Calculated properties

TaTe2 (20-1)/ScCl3 (0001); r2SCAN+rVV10 with HSE06 band edges (remark: this method failed a lab check: a barrier's change between two metals on one substrate); E_c − E_F at the interface 1.16 eV; E_F − E_v at the interface 3.99 eV
ScPd3 on AlGaN2 (000-1); r2SCAN with HSE06 band edges (remark: this method failed its lab check); E_c − E_F at the interface 0.47 eV; E_F − E_v at the interface 3.71 eV
Si_Ga substitutional defect at the interface between Pt(311) and GaN(10-10), 2.02×10¹⁴ cm⁻²; r²SCAN (remark: a lone dopant may differ; an idealized interface; this method failed its lab check on Si and Ge); Schottky barrier height for electrons, φ_Bn 0.82 eV; valence-band Schottky barrier 1.54 eV
P6/mmm BaAg5(0001) on I4/mmm Sr4As2O(001); r2SCAN+rVV10 with HSE06 band edges (remark: this method failed a lab check: a barrier's change between two metals on one substrate); E_c − E_F at the interface 0.41 eV; E_F − E_v at the interface 1.34 eV
ScRh on Ge (001); r2SCAN with HSE06 band edges (remark: this method failed its lab check); E_c − E_F at the interface 0.31 eV; E_F − E_v at the interface 0.34 eV
Ni3Sb on N-terminated diamond (111); r2SCAN with HSE06 band edges (remark: this method failed its lab check); E_c − E_F at the interface 1.43 eV; E_F − E_v at the interface 3.86 eV
CuPd(110) on HfO2(101) (tetragonal zirconia structure); r2SCAN+rVV10 with HSE06 band edges; E_c − E_F at the interface 2.66 eV
Lu on BP (001); r2SCAN with HSE06 band edges (remark: this method failed a lab check: a barrier's change between two contacts on one III–V crystal; this method failed a lab check: a barrier's change between two nitrides or other such compounds on Si or Ge); E_c − E_F at the interface 0.65 eV; E_F − E_v at the interface 1.30 eV
CrP2 on AlGaSb2 (110); r2SCAN with HSE06 band edges (remark: this method failed its lab check); E_c − E_F at the interface 0.41 eV; E_F − E_v at the interface 0.43 eV
TiSi2 on Ga2AsP (110); r2SCAN with HSE06 band edges (remark: this method failed a lab check: a barrier's change between two contacts on one III–V crystal; this method failed a lab check: a barrier's change between two nitrides or other such compounds on Si or Ge); E_c − E_F at the interface 1.01 eV; E_F − E_v at the interface 0.80 eV
Pt (111)/hexagonal CdS (0001)A; r2SCAN+rVV10 with HSE06 band edges (remark: this method failed a lab check: a barrier's change between two metals on one substrate); E_c − E_F at the interface 1.25 eV; E_F − E_v at the interface 0.94 eV; vs lab value: Pt on CdS: Schottky barrier for electrons = 1.1 eV (298 K, chemically prepared surface, photoresponse)
Nb (100)/BaTiF6 (10-10); r2SCAN+rVV10 with HSE06 band edges (remark: this method failed a lab check: a barrier's change between two metals on one substrate); E_c − E_F at the interface 0.53 eV; E_F − E_v at the interface 6.11 eV
C2/m TaAs2(20-1) on I-42d CdSiAs2(110); r2SCAN+rVV10 with HSE06 band edges (remark: this method failed a lab check: a barrier's change between two metals on one substrate); E_c − E_F at the interface 0.69 eV; E_F − E_v at the interface 0.77 eV
P63/mmc Ti2GaC(0001) on C2/c Ta2O5(110); r2SCAN+rVV10 with HSE06 band edges (remark: this method failed a lab check: a barrier's change between two metals on one substrate); E_c − E_F at the interface 0.53 eV; E_F − E_v at the interface 4.16 eV
Pb(001) on Li3PO4(110) (lithiophosphate structure); r2SCAN+rVV10 with HSE06 band edges; E_c − E_F at the interface 4.56 eV
film of Ta0.9Al0.1O2.4 on 4H-SiC; r2SCAN with hybrid band edges (remark: a learned potential made the glass; this method failed a lab check: barrier for electrons); conduction band discontinuity (barrier for electrons) 0.238 eV
Ag(111) on YF3(111) (β-YF3 structure); r2SCAN+rVV10 with HSE06 band edges; E_c − E_F at the interface 4.14 eV
TiSi2 (021) (Cmcm)/Dy2O2Te (103); r2SCAN+rVV10 with HSE06 band edges (remark: this method failed a lab check: a barrier's change between two metals on one substrate; 4f levels left out); E_c − E_F at the interface 0.49 eV; E_F − E_v at the interface 1.18 eV
film of B0.8Mg0.2O1.4 on InAs; r2SCAN with hybrid band edges (remark: a learned potential made the glass; this method failed its lab check); conduction band discontinuity (barrier for electrons) 4.958 eV; valence band discontinuity (barrier for holes) 3.749 eV
Cu (110)/KNO3 (11-20); r2SCAN+rVV10 with HSE06 band edges (remark: this method failed a lab check: a barrier's change between two metals on one substrate); E_c − E_F at the interface 0.50 eV; E_F − E_v at the interface 4.56 eV
CrB (010)/InGaZnO4 (11-20); r2SCAN+rVV10 with HSE06 band edges (remark: this method failed a lab check: a barrier's change between two metals on one substrate); E_c − E_F at the interface 0.07 eV; E_F − E_v at the interface 2.92 eV
Pt (111) bonded to Si-ended La2SiO5 (010); r2SCAN+rVV10 with HSE06 band edges; E_c − E_F at the interface 3.19 eV
C2/m TaSb2(20-1) on P42/nmc HfO2(001); r2SCAN+rVV10 with HSE06 band edges (remark: this method failed a lab check: a barrier's change between two metals on one substrate); E_c − E_F at the interface 1.77 eV; E_F − E_v at the interface 4.53 eV
YSi (010)/triclinic HfZrO4 (110) [baddeleyite (110)]; r2SCAN+rVV10 with HSE06 band edges (remark: this method failed a lab check: a barrier's change between two metals on one substrate); E_c − E_F at the interface 0.73 eV; E_F − E_v at the interface 4.64 eV